First-principles data

BEEF-vdW predicts that a (100) slab of NaMg₂InSe₄ (space group I-42m) (15.6 Å film) has a calculated band gap of 1.15 eV.
vdW-DF2 gives NbCo₂Ni (space group R-3m) a calculated band gap of 0.00 eV.
HSE06 gives RbSe₃ (space group P-1) a calculated band gap of 1.95 eV.
MS-B86bl predicts that a (100) slab of PtTe₅ (space group Cmmm) (4.1 Å film) has a calculated band gap of 0.00 eV.
TASK predicts that a 2D slab of Zr₃S₃Se₂Te (space group Cm) (1 layer) has a calculated band gap of 0.66 eV.
HSE06 predicts that the (10-10) surface of PdZn5 (space group P-62m) (16.3 Å film) has a calculated band gap of 0.00 eV.
HSE06 predicts that PdNiSn₄ (space group P4/mmm) has a calculated band gap of 0.00 eV.
PBEsol gives a (11-20) slab of RuTlTeO₆ (space group P312) (5.3 Å film) a calculated band gap of 0.00 eV.
HSEsol gives a (11-20) slab of magnesium cyanamide (MgCN₂) (space group P6₃/mmc) (8.1 Å film) a calculated band gap of 4.29 eV.
PBEsol predicts that a (110) slab of Ti₂MoAu (space group Fm-3m) (4.5 Å film) has a calculated band gap of 0.00 eV.
PBEsol gives Ba3FeNb2O9 (space group P-3m1) a calculated band gap of 0.00 eV.
HSE06 predicts that Ca₆SeTe₅ (space group C2/m) has a calculated band gap of 2.39 eV.